{"formula": "tetragonal HfTi2N3", "sg": "No. 139", "case": "neutral Ti vacancy, 30-atom supercell", "xc": "DFT (PBEsol)", "mean outward shift of the defect site's first shell of neighbours [Å]": 0.078, "largest shift of a host atom [Å]": 0.141}
{"formula": "cubic ordered AlAs0.75P0.25", "sg": "No. 215", "case": "substitutional Sn impurity at the Al site, substitution level 1/16", "xc": "DFT (r2SCAN)", "remark": "doubtful: the moment doesn't fit the electron count, so bands are partly filled on this k-mesh", "net spin moment of the cell [μB]": 0.777, "largest spin moment on one atom [μB]": 0.115}
{"formula": "orthorhombic ordered InP0.5As0.5", "sg": "No. 31", "xc": "DFT (PBEsol)", "volume [Å³/atom]": 27}
{"formula": "chalcopyrite ZnSiP2", "sg": "I-42d", "case": "(110) surface, 5.7 Å film", "xc": "HSE06@PBE", "ionization potential [eV]": 6.0}
{"formula": "hexagonal La2Sn (10-10)", "sg": "No. 194", "case": "9.8 Å thick film", "xc": "DFT (PBE)", "density of states within about 0.2 eV of the Fermi level [states/eV per atom]": 1.233}
{"formula": "rhombohedral ordered AlP0.5Sb0.5 (11-20)", "sg": "No. 160", "case": "8.2 Å thick film", "xc": "WC", "remark": "doubtful: it includes the strain energy of another functional's geometry", "surface energy [J/m2]": 0.7}
{"formula": "C15 CaPd2", "xc": "r²SCAN+rVV10", "density of states within about 0.4 eV of the Fermi level [states/eV per atom]": 0.457}
{"formula": "rhombohedral ordered Cd0.5Zn0.5Sn0.5Ge0.5O3", "sg": "No. 146", "xc": "AM05", "remark": "doubtful: it includes the strain energy of another functional's geometry", "energy of mixing from CdZnSn2O6 and CdZnGe2O6 in the R3 structure [meV/atom]": 5.399}